Computed values

PBEsol gives ZrCoNiCu (space group Pmmm) an energy of formation of -0.27 eV per atom.
WC predicts that SrTe$_3$ (space group P$\bar{4}$2$_1$m) (remark: doubtful: it includes the strain energy of another functional's geometry) has an energy of formation of -0.84 eV per atom.
r2SCAN gives LaGa$_6$Al (space group P4/mmm) an energy of formation of -0.35 eV per atom.
r2SCAN predicts that IrCu$_2$Ni (space group I4/mmm) has an energy of formation of 0.16 eV per atom.
OFR2 gives Co2PtAl4 (space group Imm2) (remark: doubtful: it includes the strain energy of another functional's geometry) an energy of formation of -0.40 eV per atom.
PET-OMAD-S (machine-learned potential) predicts that MgHg$_2$S$_3$ (space group Cm) (Cm order) has an energy of formation of -0.59 eV per atom.
PET-OMat-S+D3(BJ) (machine-learned potential) predicts that ordered GaP$_{0.5}$As$_{0.5}$ (space group R$\bar{3}$m) has an energy of formation of -0.19 eV per atom.
PBEsol predicts that ScIn$_2$Al$_2$As$_5$ (space group R3m) has an energy of formation of -0.38 eV per atom.
vdW-DF gives Ti$_3$Ru (space group Immm) (remark: doubtful: it includes the strain energy of another functional's geometry) an energy of formation of -0.40 eV per atom.
HSE06 predicts that SnHf$_2$S$_2$Se$_4$ (space group P3m1) (remark: doubtful: it includes the strain energy of another functional's geometry) has an energy of formation of -1.18 eV per atom.
PBEsol gives SrOs2O6 (space group P63/mcm) (remark: doubtful: two programs disagree under PBEsol) an energy of formation of -1.51 eV per atom.
rMS-RPBEl predicts that Ga3In2P2Sb3 (space group I-4m2) (remark: doubtful: it includes the strain energy of another functional's geometry) has an energy of formation of -0.13 eV per atom.
PBEsol predicts that BaCaTi2O6 (space group Amm2) has an energy of formation of -3.24 eV per atom.
MS2 predicts that Fe$_8$Al$_3$ (space group R$\bar{3}$m) (spins ferromagnetic) (remark: doubtful: it includes the strain energy of another functional's geometry) has an energy of formation of -0.18 eV per atom.
r2SCAN predicts that ordered Ti$_3$Te$_{0.5}$S$_{0.5}$ (space group Amm2) (Amm2 order with 67% unlike pairs) has an energy of formation of -0.62 eV per atom.
PET-OMAD-S (machine-learned potential) gives TaAl$_6$ (space group C2/m) an energy of formation of -0.09 eV per atom.